DFT results

- monoclinic HfO2 (P21/c), Mg on Hf's site next to Ta on Hf's site, charge 0, spin 1/2, about C1 symmetry, nucleus: Hf with 7 O at 2.03 to 2.21 Å, 2.17 Å from the atom with the most spin: PBEsol on HSE06 geometries (remark: this charge is never the stable one; the isotropic part lacks core polarization) ¹⁷⁷Hf isotropic hyperfine parameter a_iso -15.1 MHz, dipolar ¹⁷⁷Hf hyperfine coupling constant T (A∥ = a_iso + 2T) -0.53 MHz